Computed values

Within rev-vdW-DF2, an ordered monolayer of the thiol C11H25NS (R-SH → RS* + ½ H2, R = 11-aminoundecyl) on pristine Cu(111) (4.55 molecules/nm², 1 per cell) (remark: not checked against measurements) is found to have a work function Φ of the uncoated substrate of 5.06 eV.